Computed values

(110) monoclinic Nb2V2C3 surface (space group C2/m), 8.7 Å thick film; r²SCAN; electronic DOS in a window of about ±0.2 eV centered on the Fermi energy 0.552 states/eV per atom
Mn3Ir2Se8 (space group C2/m); r2SCAN+rVV10 (remark: not the ground state; doubtful: it includes the strain energy of another functional's geometry); E_f -0.52 eV/atom
(10-10) hexagonal La3PdGa3Ge2 surface (space group P-62m), 12.5 Å thick film; PBEsol; specific surface energy 0.98 J m⁻²
(110) tetragonal RhNi4Al5 surface (space group P4/mmm), 4.1 Å thick film; HSE06; electronic DOS in a window of about ±0.2 eV centered on the Fermi energy 0.512 states/eV per atom
K2CuVS4 (space group Fddd); MS-PBEl; calculated width of the largest electronic gap close to E_F 1.571 eV; calculated energy separation between the highest filled and lowest empty states 1.571 eV
rhombohedral V2CAs2 (space group R-3m), 2D form, 1L nanosheet; PBEsol+DMFT; maximum dynamically screened moment of a d shell in the paramagnetic state 0.153 Bohr magnetons; highest instantaneous on-site magnetic moment of the d electrons 1.778 Bohr magnetons; mass enhancement m*/m 1.148
cubic ZnTa2N4 (space group Fd-3m), neutral tantalum vacancy defect, 28-atom host supercell; r²SCAN; average outward relaxation of the first-neighbor shell around the defect 0.202 Å; maximum host-atom displacement 0.214 Å
Sn2Ge3Te5 (space group Cm), (010) surface, 4.3 Å film; HISS; calculated lowest direct bandgap 1.027 eV
cubic ordered AlSb0.25P0.75 (space group P-43m); SOGGA11; K_0 78 GPa
orthorhombic Ta2WTiC4 (space group Cmmm); optPBE-vdW; electronic DOS in a window of about ±0.4 eV centered on the Fermi energy 0.341 states/eV per atom
8H-SiC (space group P63mc); HSE03; calculated width of the largest electronic gap close to E_F 2.457 eV; calculated energy separation between the highest filled and lowest empty states 2.457 eV; vs experiment: band gap 2.86 eV (8H, indirect, exciton gap)
monoclinic InGaS3 (space group Cc); r²SCAN; Ga–neighbour distance averaged over the 4 closest atoms 2.299 Å; In–neighbour distance averaged over the 4 closest atoms 2.479 Å
(110) orthorhombic CoB surface (space group Pnma), 5.2 Å thick film; PET-OMat-S (machine-learned potential); specific surface energy 2.62 J m⁻²
TaPdZn2 (space group P4/mmm); r²SCAN; cell parameter a 2.908 Å; cell parameter along the c axis 7.019 Å
(100) tetragonal BaPd2GeAs surface (space group I4/mmm), 6.6 Å thick film; r²SCAN; avg. NN distance r_NN 2.681 Å; slab thickness between the outermost nuclei 4.804 Å; min. internuclear distance 2.466 Å
Cd8S3Se3Te2 (space group Pm), neutral Se vacancy (site 1 of 2), 32-atom cell; DD-PBE0; calculated width of the largest electronic gap close to E_F 1.903 eV; calculated energy separation between the highest filled and lowest empty states 1.903 eV
Zr2TaSe6, neutral tantalum vacancy defect in a sheet, 36-atom host supercell; r²SCAN; E_vac − E_F 5.88 eV
tetragonal TaW7 (space group P-4m2), substitutional zirconium on the tantalum site, site fraction 1/4; r²SCAN; electronic DOS in a window of about ±0.4 eV centered on the Fermi energy 0.514 states/eV per atom
hexagonal CaZnPH (space group P63mc), neutral hydrogen vacancy defect, 32-atom host supercell; HSE06 (remark: doubtful); calculated width of the largest electronic gap close to E_F 0.497 eV
HfPtGe (space group Pnma), (001) surface, 19.1 Å film; HSE06; E_vac − E_F 4.22 eV
Ti4GaAlN2 (space group P-6m2), neutral Ti vacancy (site 2 of 2), 32-atom cell; r²SCAN; average outward relaxation of the first-neighbor shell around the defect 0.075 Å; maximum host-atom displacement 0.083 Å
(001) cubic Sr2NF surface (space group Fd-3m), 10.6 Å thick film; r²SCAN; calculated energy band gap 1.15 eV
(110) tetragonal Sc3Rh2Ag surface (space group P4/mmm), 4.5 Å thick film; HSE06 (remark: doubtful); electronic DOS in a window of about ±0.2 eV centered on the Fermi energy 0.618 states/eV per atom
Ta2WMo (space group F-43m); r²SCAN; cell parameter a 6.441 Å